Calculated properties

CdMgSTe (space group R3m, #160) by LDA (remark: doubtful: it includes the strain energy of another functional's geometry) => ΔH_f -0.77 eV per atom
Zn2PbSrCl8 (space group I-4, #82) by GGA-PBEsol (remark: doubtful) => direction-averaged hole mass m_h (harmonic mean) 1.248 m_e
Sn4Pb4SeTe7 (space group R3m, #160), at 1.5 GPa by r²SCAN => lattice parameter along the a axis 4.485 Å, unit cell dimension c 87.90 Å, calculated density 7.404 g/cm3, mean nearest-neighbor separation 3.146 Å, smallest first-neighbour distance of tin 3.143 Å, first-shell Sn bond distance (max.) 3.169 Å
GaAl5P4As2 (space group Cm), -1% biaxial strain in the (001) plane by PET-OMAD-S+D3(BJ) (machine-learned potential) => E_strain 1.733 meV/atom, direction-averaged in-plane stress σ_ip (positive for tension) -1.375 GPa
InHg2AgSe2S2 (space group P1, #1) by PET-OMat-S (machine-learned potential) => V/N 27.9 Å³ per atom
SnGeS2 (space group R-3m, #166) by PET-OMAD-S (machine-learned potential) => lowest zone-center optical phonon frequency (negative if imaginary) -64.46 1/cm
Ni5AuPt4 (space group P4/mmm, #123), spin-restricted by HISS (remark: doubtful: it includes the strain energy of another functional's geometry) => relative energy E_rel (FM-initialized state taken as zero) 911.7 meV per Ni atom
YIrGe2 (space group Cmcm), at 9 GPa by r²SCAN => V/N 18.1 Å³ per atom